First-principles data

[r2SCAN-D4//ωB97X-D3(BJ)] the product complex of the gas-phase protolysis Ni(acac)2 + HCl → Ni(acac)Cl + Hacac, triplet; Hacac: acetylacetone (enol), acac: acetylacetonate (remark: not checked against measurements; a ground state's spin is unsure): enthalpy at 298 K with respect to the infinitely separated reactants = -61.2 kJ mol⁻¹
[r2SCAN-D4//ωB97X-D3(BJ)] reactant complex for gas-phase abstraction from RhCl3 by SiH3 to give RhCl2 and SiH3Cl, multiplicity = 2 (remark: not checked against measurements; a ground state's spin is unsure): enthalpy at 298 K with respect to the infinitely separated reactants = -278.2 kJ mol⁻¹
[PBE0-D3(BJ)//ωB97X-D3(BJ)] product complex of the gas-phase reaction Hf(N(CH3)2)3Cp + HOSiH2OSiH2OH → Hf(OSiH2OSiH2OH)(N(CH3)2)2Cp + HN(CH3)2, singlet; second reactant: a molecular model of a pair of neighbouring silanols; surface modeled: silica (remark: not checked against measurements): enthalpy at 298 K with respect to the infinitely separated reactants = -173.3 kJ mol⁻¹
[r2SCAN-D4//ωB97X-D3(BJ)] gas-phase AlF3 + Zn(C2H5)2 ligand-exchange product complex before dissociation into Al(C2H5)F2 and Zn(C2H5)F, calculated as a singlet (remark: not checked against measurements): enthalpy at 298 K with respect to the infinitely separated reactants = -134.6 kJ mol⁻¹
[PW6B95-D3(BJ)//ωB97X-D3(BJ)] product complex of the gas-phase protolysis NiCp2 + CH3OH → Ni(CH3O)Cp + CpH, total spin 1 (remark: not checked against measurements): enthalpy at 298 K with respect to the infinitely separated reactants = 65.8 kJ mol⁻¹
[r2SCAN-D4//ωB97X-D3(BJ)] pre-reactive complex in the gas-phase reaction of MoOCl4 with Si(OOH)(OSiH3)3 to form MoO(OOSi(OSiH3)3)Cl3 and HCl, singlet; second reactant: a molecular model of a hydroperoxide; surface modeled: silica (remark: not checked against measurements): enthalpy at 298 K with respect to the infinitely separated reactants = -54.1 kJ mol⁻¹
[ωB97M-V//ωB97X-D3(BJ)] reactant complex of the gas-phase oxygen transfer MoOCl3 + CO → MoCl3 + CO2, multiplicity = 2 (remark: not checked against measurements): enthalpy at 298 K with respect to the infinitely separated reactants = -43.7 kJ mol⁻¹
[ωB97M-V//ωB97X-D3(BJ)] pre-reaction complex of the gas-phase ligand exchange IrF6 + Al(CH3)3 → Ir(CH3)F5 + Al(CH3)2F, quartet electronic state (remark: not checked against measurements; strong spin-orbit coupling is left out): enthalpy at 298 K with respect to the infinitely separated reactants = -218.9 kJ mol⁻¹
[PBE0-D3(BJ)//ωB97X-D3(BJ)] gas-phase Ta(CH3)3Cl2 + BH3 ligand-exchange product complex before dissociation into TaH(CH3)2Cl2 and BH2CH3, calculated as a singlet (remark: not checked against measurements): enthalpy at 298 K with respect to the infinitely separated reactants = -166.5 kJ mol⁻¹
[PBE0-D3(BJ)//ωB97X-D3(BJ)] the reactant complex of the gas-phase ligand exchange MoOCl3 + BH3 → MoH(O)Cl2 + BH2Cl, doublet (remark: not checked against measurements): enthalpy at 298 K with respect to the infinitely separated reactants = -88.7 kJ mol⁻¹
[ωB97M-V//ωB97X-D3(BJ) (ωB97X-V for some structures)] complex formed between Ru(C6H6) and Si(NH2)4 prior to their gas-phase reaction to RuH(NHSi(NH2)3)(C6H6), triplet; second reactant: a molecular model of an amino group; surface modeled: silicon nitride (remark: not checked against measurements): enthalpy at 298 K with respect to the infinitely separated reactants = -107.3 kJ mol⁻¹
[ωB97M-V//ωB97X-D3(BJ)] gas-phase MoCl5 + AlH(CH3)2 ligand-exchange product complex before dissociation into MoHCl4 and Al(CH3)2Cl, multiplicity = 2 (remark: not checked against measurements): enthalpy at 298 K with respect to the infinitely separated reactants = -207.8 kJ mol⁻¹
[PBE0-D3(BJ)//ωB97X-D3(BJ)] the reactant complex of the gas-phase oxidative addition IrCl(CO)2 + SiH2Cl2 → IrH(SiHCl2)Cl(CO)2, singlet (remark: not checked against measurements): enthalpy at 298 K with respect to the infinitely separated reactants = -68.0 kJ mol⁻¹
[r2SCAN-D4//ωB97X-D3(BJ)] reactant complex of the gas-phase insertion Pt(CH3)3Cp + SiH2 → Pt(SiH2CH3)(CH3)2Cp, calculated as a singlet (remark: not checked against measurements): enthalpy at 298 K with respect to the infinitely separated reactants = -33.9 kJ mol⁻¹
[PW6B95-D3(BJ)//ωB97X-D3(BJ)] intermediate of the gas-phase silylation Ir(C2H4)2Cp + SiH4 → Ir(C2H4)2(SiH3) + CpH, singlet, with only the breaking Ir–C and forming Ir–Si bonds present among the reacting bonds (remark: not checked against measurements): enthalpy at 298 K with respect to the infinitely separated reactants = 45.7 kJ mol⁻¹
[r2SCAN-D4//ωB97X-D3(BJ)] intermediate complex in the gas-phase oxidative addition reaction of Ni(CO)3 with SiH2Cl2 yielding Ni(SiH2Cl)Cl(CO)3, off-path singlet with both the original and the newly formed bonds (remark: not checked against measurements): enthalpy at 298 K with respect to the infinitely separated reactants = 21.8 kJ mol⁻¹
[ωB97M-V//ωB97X-D3(BJ)] intermediate of the gas-phase silylation Ir(Me-amd)(CO)2 + SiH4 → Ir(SiH3)(CO)2 + HMe-amd, singlet, whose only reacting bonds are the old Ir-N and the new Ir-Si; HMe-amd: N,N'-dimethylacetamidine, Me-amd: N,N'-dimethylacetamidinate (remark: not checked against measurements): enthalpy at 298 K with respect to the infinitely separated reactants = -59.4 kJ mol⁻¹
[PW6B95-D3(BJ)//ωB97X-D3(BJ)] reactant complex of the gas-phase ligand exchange CoCp(CO)2 + AlH3 → CoH(CO)2 + AlH2Cp, calculated as a singlet (remark: not checked against measurements): enthalpy at 298 K with respect to the infinitely separated reactants = -62.9 kJ mol⁻¹
[PW6B95-D3(BJ)//ωB97X-D3(BJ)] an intermediate of the gas-phase silylation Ir(EtCp)(cod) + SiH4 → Ir(SiH3)(cod) + EtCpH, singlet, whose only reacting bonds are the old Ir-C and the new Ir-Si; EtCpH: 1-ethylcyclopentadiene, cod: 1,5-cyclooctadiene (remark: not checked against measurements): enthalpy at 298 K with respect to the infinitely separated reactants = 45.1 kJ mol⁻¹
[PW6B95-D3(BJ)//ωB97X-D3(BJ)] product complex of the gas-phase protolysis Ir(EtCp)(chd) + N2H4 → Ir(NH2NH)(chd) + EtCpH, singlet; EtCpH: 1-ethylcyclopentadiene, chd: 1,3-cyclohexadiene (remark: not checked against measurements): enthalpy at 298 K with respect to the infinitely separated reactants = 96.6 kJ mol⁻¹
[PBE0-D3(BJ)//ωB97X-D3(BJ)] reactant complex of the gas-phase reaction CoCp(CO) + Si(NH2)(OSiH3)3 → CoH(NHSi(OSiH3)3)Cp(CO), triplet; second reactant: a molecular model of an amino group on oxide; surface modeled: silicon oxynitride (remark: not checked against measurements): enthalpy at 298 K with respect to the infinitely separated reactants = -55.4 kJ mol⁻¹
[r2SCAN-D4//ωB97X-D3(BJ)] post-reaction complex of the silylation Rh(CH2CHCH2)3 + Si2H6 → Rh(CH2CHCH2)2(SiH3) + SiH3CH2CHCH2 in the gas phase, calculated as a singlet (remark: not checked against measurements): enthalpy at 298 K with respect to the infinitely separated reactants = -59.8 kJ mol⁻¹
[ωB97M-V//ωB97X-D3(BJ)] gas-phase Rh(CH2CHCH2)3 + SiH2I2 ligand-exchange product complex before dissociation into Rh(CH2CHCH2)2I and SiH2ICH2CHCH2, calculated as a singlet (remark: not checked against measurements): enthalpy at 298 K with respect to the infinitely separated reactants = -66.9 kJ mol⁻¹
[ωB97M-V//ωB97X-D3(BJ)] product complex of the gas-phase reaction SiCl3(CH2CH2CH3) + Si(OH)3(Si(OH)3) → Si(OH)3(SiCl2(CH2CH2CH3)) + SiCl(OH)3, singlet; second reactant: a molecular model of an oxygen vacancy, which is an Si-Si bond; surface modeled: silica (remark: not checked against measurements): enthalpy at 298 K with respect to the infinitely separated reactants = -67.6 kJ mol⁻¹
[r2SCAN-D4//ωB97X-D3(BJ)] reactant complex of the gas-phase reaction Si(CH3)3(NHSi(CH3)3) + Si(OH)(CH3)(OSiH3)2 → Si(CH3)(OSiH3)2(OSi(CH3)3) + Si(CH3)3(NH2), singlet; second reactant: a molecular model of a silanol beside a methyl; surface modeled: a low-k organosilicate (remark: not checked against measurements): enthalpy at 298 K with respect to the infinitely separated reactants = -43.1 kJ mol⁻¹
[PW6B95-D3(BJ)//ωB97X-D3(BJ)] pre-abstraction complex for WF6 + H → WF5 + HF (gas phase), multiplicity = 2 (remark: not checked against measurements; strong spin-orbit coupling is left out): enthalpy at 298 K with respect to the infinitely separated reactants = 0.0 kJ mol⁻¹
[PW6B95-D3(BJ)//ωB97X-D3(BJ)] intermediate minimum on the potential energy surface for the gas-phase ligand exchange SiF4 + Al(CH3)2Cl → SiClF3 + Al(CH3)2F, spin multiplicity 1, containing both the breaking and the forming bonds (remark: not checked against measurements): enthalpy at 298 K with respect to the infinitely separated reactants = 6.5 kJ mol⁻¹
[PW6B95-D3(BJ)//ωB97X-D3(BJ)] the reactant complex of the gas-phase reaction MoOCl4 + Si(NH2)(OSiH3)3 → Mo(OSi(OSiH3)3)(NH2)Cl4, singlet; second reactant: a molecular model of an amino group on oxide; surface modeled: silicon oxynitride (remark: not checked against measurements): enthalpy at 298 K with respect to the infinitely separated reactants = -66.7 kJ mol⁻¹
[PBE0-D3(BJ)//ωB97X-D3(BJ)] reactant complex of the gas-phase ligand exchange AlCl3 + Al(N(CH3)2)3 → Al(N(CH3)2)Cl2 + Al(N(CH3)2)2Cl, calculated as a singlet (remark: not checked against measurements): enthalpy at 298 K with respect to the infinitely separated reactants = -48.9 kJ mol⁻¹
[ωB97M-V//ωB97X-D3(BJ)] the reactant complex of the gas-phase ligand exchange MoH2Cp2 + Al(C2H5)3 → MoH(C2H5)Cp2 + AlH(C2H5)2, singlet (remark: not checked against measurements): enthalpy at 298 K with respect to the infinitely separated reactants = -81.1 kJ mol⁻¹
[PBE0-D3(BJ)//ωB97X-D3(BJ)] product complex of the gas-phase protolysis RuCp2 + HCOOH → Ru(HCOO)Cp + CpH, calculated as a singlet (remark: not checked against measurements): enthalpy at 298 K with respect to the infinitely separated reactants = 97.6 kJ mol⁻¹
[r2SCAN-D4//ωB97X-D3(BJ)] gas-phase TiF4 + AlH(CH3)2 ligand-exchange product complex before dissociation into TiHF3 and Al(CH3)2F, calculated as a singlet (remark: not checked against measurements): enthalpy at 298 K with respect to the infinitely separated reactants = -108.0 kJ mol⁻¹